Computed values

Task: estimate the optB86b-vdW result for ordered BaYAgS2Te0.5Se0.5 (space group Amm2, orthorhombic) (remark: doubtful: it includes the strain energy of another functional's geometry).
Answer: E_form -1.65 eV atom⁻¹